Computed values

1. ordered ZnSe0.25S0.75 (P-43m, no. 215), F interstitial (F_i), ordered phase of the alloy: r2SCAN dNN(F–Zn) at q = +1 1.99 angstrom